Computed values

Compound & Case & Theory & Remark & ¹⁷O quadrupolar coupling constant C_Q [MHz] \\
\hline
amorphous phase of InGaZnO4 (3 K/ps quench) & O atom (bonded to 1 In, 2 Ga and 1 Zn; 2.84 Å from the defect) at an O vacancy (charge +2; the missing O was bonded to 3 In; nearest metals In at 2.3 Å, In at 2.6 Å, In at 2.7 Å, Ga at 2.8 Å and Ga at 3.1 Å) & HSE06 on r²SCAN geometries & such values missed their lab check; a learned potential made the glass & -1.68 \\
amorphous In-Ga-Zn oxide (In:Ga:Zn = 1:3:2) & O atom (bonded to 2 Ga and 1 Zn at 1.83 to 2.06 Å), defect-free, quenched sample 3 & r²SCAN with semicore states & such values missed their lab check; a learned potential made the glass & 4.14 \\